Calculated properties

r2SCAN meta-GGA gives the (0001) face of Mo3N2 [R-3m] (terminated by a half-occupied layer of N over Mo) a WF of 5.55 eV.